Calculated properties

r2SCAN with HSE06 band edges run on orthorhombic ZWP, Co_Zr center (remark: further charges may be stable) finished: (0/+) defect level above the top of the valence band = 0.67 eV, (0/+) defect level below the bottom of the conduction band = 4.61 eV, (-/0) defect level above the top of the valence band = 1.70 eV, (-/0) defect level below the bottom of the conduction band = 3.57 eV, (2-/-) defect level above the top of the valence band = 3.35 eV, (2-/-) defect level below the bottom of the conduction band = 1.93 eV
HSE run on aluminum nitride (AlN), C_N-Ti_Al finished: (0/+) defect level above the top of the valence band = 0.68 eV, (0/+) defect level below the bottom of the conduction band = 4.92 eV, (-/0) defect level above the top of the valence band = 4.71 eV, (-/0) defect level below the bottom of the conduction band = 0.89 eV
r2SCAN with HSE06 band edges run on indium(III) oxide (In2O3) (Pbcn, orthorhombic), S_O center, Wyckoff 8d, x = 0.15, y = 0.39, z = 0.4 (remark: further charges may be stable) finished: photoluminescence linewidth at room temperature for recombination of a conduction-band electron with the defect in charge state +1 = 0.51 eV
r2SCAN+rVV10 run on HfP2S8 (C2/m) finished: layer thickness between outermost atomic planes = 3.31 Å, layer-to-layer distance in the crystal = 5.03 Å, distance of closest approach between atoms of different layers = 3.63 Å